Simulation summary

Compound & Symmetry & System & Method & Result \\
\hline
Co$_{4}$Al$_{3}$Ge & P4/mmm & - & PBEsol+DMFT & largest long-lived d-shell local moment in the paramagnetic state 0.278 Bohr magnetons; largest instantaneous d-electron local moment 1.339 Bohr magnetons; quasi-particle mass in units of the bare band mass 1.516 \\
B2 CoHf & Pm-3m & on the lattice of CoIn & PBEsol+DMFT & largest long-lived d-shell local moment in the paramagnetic state 0.414 Bohr magnetons; largest instantaneous d-electron local moment 1.468 Bohr magnetons; quasi-particle mass in units of the bare band mass 1.597 \\
MnFeAuC & P2/m & - & PBEsol+DMFT & largest long-lived d-shell local moment in the paramagnetic state 2.452 Bohr magnetons; largest instantaneous d-electron local moment 2.905 Bohr magnetons \\
MgTiIrAl & F$\bar{4}$3m & biaxially strained by +0.8% in the (001) plane & PBEsol+DMFT & largest long-lived d-shell local moment in the paramagnetic state 0.000 Bohr magnetons; largest instantaneous d-electron local moment 1.637 Bohr magnetons \\
MoSi$_{2}$C$_{3}$ & P6$_{3}$mc & - & PBEsol+DMFT & largest long-lived d-shell local moment in the paramagnetic state 0.144 Bohr magnetons; largest instantaneous d-electron local moment 1.744 Bohr magnetons; quasi-particle mass in units of the bare band mass 1.131 \\
CuSeO3 & P21/m & on the lattice of AgSeO3 & PBEsol+DMFT & largest long-lived d-shell local moment in the paramagnetic state 0.939 Bohr magnetons; largest instantaneous d-electron local moment 0.982 Bohr magnetons \\
Hf2ZrTiN2 & Amm2 & - & PBEsol+DMFT & largest long-lived d-shell local moment in the paramagnetic state 0.083 Bohr magnetons; largest instantaneous d-electron local moment 1.493 Bohr magnetons; quasi-particle mass in units of the bare band mass 1.052 \\
FeSi-type RuGe & - & - & PBEsol+DMFT & largest long-lived d-shell local moment in the paramagnetic state 0.096 Bohr magnetons; largest instantaneous d-electron local moment 1.466 Bohr magnetons \\